Simulation summary

r2SCAN+rVV10 run on MoV3C4 (molybdenum vanadium carbide) (Pmm2) finished: average DOS within approximately ±0.2 eV of the Fermi level = 0.686 states/eV per atom